Q: What does r2SCAN+rVV10 give for the reaction O-BH2* + NH3 → O-BH(NH2)* + H2 (co-reactant's ligand exchange; following O-H* + BH3 → O-BH2* + H2; the grafted B is bonded to one O of the surface) on α-cristobalite SiO2(101) at a hydroxyl coverage of 4.9 nm⁻² (one OH per silanol Si) (1.63 nm² supercell)?
A: The highest occupied level of the slab (after the step, with any gaseous product gone, relative to vacuum) is -7.55 eV, the lowest unoccupied level of the slab (after the step, with any gaseous product gone, relative to vacuum) is -1.27 eV and the change in the cell's outward dipole (after the step, with any gaseous product gone, from the surface before the step) is 0.30 e Å.

Q: What does r2SCAN+rVV10 give for the etch step (*Si)Si(OH)3 + H2O(g) + H2O(g) → *SiH + H2O(g) + Si(OH)4(g) (H2O breaking the last Si-Si back bond, with a second H2O as the proton's relay; once the site has reacted with 2 H2O) on Si(110), with one H on each top Si atom (1.25 nm² cell) (remark: its k-points omit Γ, so the gap may be too wide)?
A: The highest occupied level of the slab (before the step, relative to vacuum) is -5.21 eV and the lowest unoccupied level of the slab (before the step, relative to vacuum) is -3.14 eV.

Task: estimate the r2SCAN+rVV10 result for the reaction Si-N-H* + AlMe3 → Si-N-AlMe2* + CH4 (next cycle's ligand exchange; following N-H* + SiCl4 → N-SiCl3* + HCl and then N-SiCl3* + NH3 → N-SiCl2(NH2)* + HCl and then N-SiCl2(NH2)* + NH3 → N-SiCl(NH2)2* + HCl and then N-SiCl(NH2)2* + NH3 → N-Si(NH2)3* + HCl; the grafted Si is bonded to one NH of the surface) on β-Si3N4(0001) terminated with 6.0 NH2 and 6.0 NH groups per nm² (1.50 nm² supercell).
Answer: highest occupied level of the slab (after the step, with any gaseous product gone, relative to vacuum) -4.96 eV, lowest unoccupied level of the slab (after the step, with any gaseous product gone, relative to vacuum) -0.98 eV and change in the cell's outward dipole (after the step, with any gaseous product gone, from the surface before the step) -0.52 e Å